When monoclinic CdZnN$_{4}$F$_{4}$ in C2/m is calculated with rVV10 (remark: doubtful: the cell isn't fully relaxed), the harmonic mean of the directional hole effective masses is 4.038 m₀, the modulus of rigidity (Hill average) is 6.21 GPa, the VRH-averaged elastic modulus E is 17.16 GPa, the highest phonon frequency at q = 0 for the cell used in the calculation is 2313 1/cm, the mixing enthalpy with respect to C2/m ZnN$_{2}$F$_{2}$ and C2/m CdN$_{2}$F$_{2}$ is 6.675 meV atom⁻¹ and the polycrystalline Poisson's ratio ν (Hill average) is 0.382.

We ran rVV10 on monoclinic Ga$_{3}$InTeSeS$_{2}$ in Cm (remark: doubtful: the gap is so narrow that the bands may be inverted) and found that its harmonic mean of the directional hole effective masses is 0.197 m₀.

When tetragonal Zn$_{2}$CdMgO$_{4}$ in P$\bar{4}$2m is calculated with DFT-PBEsol, the harmonic mean of the directional hole effective masses is 0.481 m₀, the modulus of rigidity (Hill average) is 32.50 GPa, the VRH-averaged elastic modulus E is 89.84 GPa, the elastic stiffness c11 is 149.5 GPa and the elastic stiffness c12 is 117.1 GPa.

When monoclinic Lu$_{4}$S$_{4}$TeSe in C2/m is calculated with HLE17, the harmonic mean of the directional hole effective masses is 1.294 m₀.

We ran LDA (VWN) on cubic AlK$_{2}$LiCl$_{6}$ in Fm$\bar{3}$m (remark: doubtful) and found that its harmonic mean of the directional hole effective masses is 1.258 m₀.

When monoclinic AgAuRb$_{2}$S$_{2}$ in C2/m is calculated with DFT-r2SCAN (remark: doubtful), the harmonic mean of the directional hole effective masses is 0.497 m₀.

We ran r2SCAN-L on triclinic InScK$_{2}$I$_{4}$Br$_{2}$ in P$\bar{1}$ and found that its harmonic mean of the directional hole effective masses is 0.970 m₀.

We ran DFT-r2SCAN on monoclinic Cd$_{3}$Ca$_{2}$SrSe$_{6}$ in C2 and found that its harmonic mean of the directional hole effective masses is 0.562 m₀ and its highest phonon frequency at q = 0 for the cell used in the calculation is 211.4 1/cm.

We ran DFT-PBEsol on tetragonal CdCaK$_{2}$P$_{2}$ in P$\bar{4}$m2 (remark: doubtful) and found that its harmonic mean of the directional hole effective masses is 0.889 m₀.

We ran DFT-HSE06 on monoclinic NaRb$_{3}$I$_{8}$ in Cm (remark: doubtful) and found that its harmonic mean of the directional hole effective masses is 0.336 m₀.

We ran DFT-r2SCAN on rhombohedral Sc$_{3}$Se$_{2}$SF$_{3}$ in R32 and found that its harmonic mean of the directional hole effective masses is 0.518 m₀.

We ran DFT-PBEsol on ScSeH in P-6m2 and found that its harmonic mean of the directional hole effective masses is 0.089 m₀, its modulus of rigidity (Hill average) is 82.37 GPa, its VRH-averaged elastic modulus E is 194.7 GPa, its elastic stiffness c11 is 206.7 GPa and its elastic stiffness c12 is 53.62 GPa.

When hexagonal Sc$_{2}$AgRbS$_{4}$ in P$\bar{6}$m2 is calculated with DFT-r2SCAN (remark: doubtful: two programs disagree under PBEsol), the harmonic mean of the directional hole effective masses is 0.648 m₀.

When trigonal AlNaS$_{2}$ in P$\bar{3}$m1 is calculated with LMBJ (remark: doubtful), the harmonic mean of the directional hole effective masses is 0.868 m₀.

We ran DFT-r2SCAN on Mg3ZnSe4 in Amm2 and found that its harmonic mean of the directional hole effective masses is 0.968 m₀, its highest phonon frequency at q = 0 for the cell used in the calculation is 315.0 1/cm and its mixing enthalpy with respect to P42/mnm MgSe and P42/mnm ZnSe is 10.73 meV atom⁻¹.

We ran TASK on tetragonal CuNa$_{2}$TlO$_{2}$ in I4mm and found that its harmonic mean of the directional hole effective masses is 0.438 m₀.